Calculated properties

anatase TiO2 with 7 Ge for Ti in 8 formula units, one quasi-random cell, stress-free, space group P-42m, the ideal anatase cell's axes a ≤ b; PBEsol (remark: not checked against measurements); a: 3.722 Å; lattice constant b: 3.722 Å; lattice parameter c: 9.208 Å; V per formula unit: 31.89 Å3
atomic H adsorbed on Al/Sc-terminated Al3Sc(111) precovered with 16.4 Al per nm², supercell area of 1.16 nm²; rev-vdW-DF2 (remark: the surface itself rearranges); net Bader charge of the adsorbate: -0.69 e; ΔWF on adsorption: 0.22 eV; top harmonic vibrational frequency of the adsorbed species: 1761 cm⁻¹
Si0.5Ge0.5(100)-(2×1), with one H on each dimer atom, after replacing 6.5 H per nm² by I, removal of one surface atom as SiI4(g), 1.23 nm² cell; rev-vdW-DF2//r2SCAN+rVV10 (remark: not checked against measurements; an upper bound; one random arrangement of the alloy); removal energy at the easiest site found, with any ligands taken from the surface: 3.59 eV
a-InGaZnO (In:Ga:Zn = 4:2:3), Ga atom (bonded to 5 O; 3.56 Å from the defect) at an O vacancy holding one H (charge +1; as H on metal; the missing O was bonded to 2 In and 2 Zn; nearest metals In at 2.0 Å, Zn at 2.2 Å, In at 2.3 Å, Zn at 2.6 Å and In at 3.4 Å); LAK on r2SCAN geometries (remark: such values missed their lab check; a learned potential made the glass); C_Q (e²qQ/h) of ⁷¹Ga: 14.4 MHz